Calculated properties

Within HSE06, Ge_Zn in ordered Mg₀.₂₅Zn₀.₇₅Se (P-43m) (ordered alloy, chemical potentials referenced to the elemental phases) (remark: not checked against measurements) is found to have an E_form (E_F at midgap) of 2.37 eV, a favored charge state for the Fermi level at the gap center of 1 e, a formation energy E_f of the defect with charge +2 for a Fermi level at the top of the valence band of -0.14 eV, a formation energy E_f of the defect with charge +1 for a Fermi level at the top of the valence band of 1.05 eV and a formation energy E_f of the defect with charge 0 for a Fermi level at the top of the valence band of 2.44 eV.
Within ωB97M-V//ωB97X-D3(BJ), the gas-phase reaction In(CH₃)₂(NH₂) + NH₃ → In(CH₃)(NH₂)₂ + CH₄ (remark: this method missed its lab check on activation energies) is found to have an enthalpy of the singlet transition state relative to the separated reactants at 298 K of 90.9 kJ mol⁻¹.
Fᵢ-C_Si in alpha-quartz silica (P3₂21) (spin-polarized, total moment 1 μB at charge state -2 and 0 μB at charge state -3) was studied in HISS (remark: it has rearranged away from the named sites; a lower electronic state was found; the pair isn't bound at some charges; an unsure charge correction; such values missed their lab check), where its vertical optical ionization energy, electron to the conduction band, initial charge state -3 equals 4.74 eV and its vertical photoluminescence energy for hole capture at charge -3 equals 4.24 eV.
Within r²SCAN+rVV10, strontium and niobium co-doped Hf₀.₅Zr₀.₅O₂, monoclinic P21/c polymorph, 6.25% and 12.5% of cation sites respectively (unstressed, disorder represented by a single Hf₁₃Zr₁₃Nb₄Sr₂O₆₄ quasirandom cell) is found to have an average clamped static dielectric constant of 20.5, a smallest eigenvalue of the static ε_r tensor at zero strain change of 16.3, an intermediate principal value of the clamped static dielectric tensor of 21.9 and a maximum principal static dielectric constant, strain-clamped of 23.2.